Ni3Th2S2 (P2_1/m) by r2SCAN → cell volume per atom 18.3 Å^3/atom